[DFT (r2SCAN)] ordered Zn0.5Cd0.5CuF4 [Cmme, #67] (remark: doubtful: it includes the strain energy of another functional's geometry): energy relative to the I422 order = -1.963 meV/atom
[LDA (VWN)] Hf4AlGa [P4/nbm] (remark: doubtful: it includes the strain energy of another functional's geometry): energy relative to the I422 order = 1.297 meV/atom